Simulation summary

Calculations on Cl on the Al sublattice at the Σ7 (321)[-111] symmetric tilt GB of CsCl-ordered NiAl (one solute atom per 0.92 nm²) with RPBE (remark: not checked against measurements; the solute relaxes over 1 Å off that site) yield a segregation energy at the most stable site, relative to a substitutional site in bulk NiAl (negative = favorable segregation) of -1.42 eV.